MACE-MPA-0 (machine-learned potential) run on WPtCd (P4/nmm, #129), (001) plane strained biaxially by +3% finished: lowest optical phonon at the zone centre (negative if imaginary) = -36.48 cm⁻¹